Simulation summary

Task: estimate the PBEsol+DMFT result for VFe3 in Pm-3m.
Answer: largest long-lived d-shell local moment in the paramagnetic state 0.645 μB, max. d-shell μ_inst 1.885 μB and quasiparticle mass enhancement 1.875

Task: estimate the HSE06+D3(BJ) result for B₃N₂As in Fmm2 (in the B₃N₂P lattice).
Answer: computed energy gap 0.00 eV